Crystal; Case; Method; Remark; Gain ΔN_s in sphere-integrated s-state occupation, referenced to the same atom in the defect-free system
amorphous InGaZnO4; "Zn atom (with a share of the trapped electrons; neighbours O at 1.99, 2.04, 2.04 and 2.19 Å; nearest metal In at 2.67 Å; 2.19 Å from the defect) at an O vacancy holding one H (charge -1; as H on metal; the missing O was bonded to 2 In, 1 Ga and 1 Zn; nearest metals In at 2.1 Å, Ga at 2.1 Å, Zn at 2.2 Å, In at 2.3 Å and Zn at 3.3 Å)"; DFT (r2SCAN); "a learned potential made the glass; it may ionize in a larger cell; metals trap two of the electrons, and in HSE06 such forms are almost never as stable as charge +1"; 0.06